DFT results

[DFT (r2SCAN)] Ca2FeN2 (C2/m): magnetisation = 0.00 T, lead of parallel spins over the best other order = -344 meV per magnetic atom
[r2SCAN+U] Gd2Ni2O5 (Cc): magnetisation = 0.00 T, lead of parallel spins over the best other order = -22 meV per magnetic atom